Calculated properties

When a surface O atom (bonded to 3 Ti, and to Hf of the adsorbate; 1.8 Å below the adsorbate-free surface's top heavy atom; one of 2 alike) beside intact adsorbed HfBr4 on hydroxylated anatase TiO2(001), with 4.7 terminal OH per nm² (coverage 0.78 per nm²) is calculated with r2SCAN+rVV10 (remark: the real surface's full reconstruction is left out), the min. O-Ti bond distance is 2.03 Å, the longest O–Ti bond length is 2.18 Å and the d(O–Hf_ads) is 2.19 Å.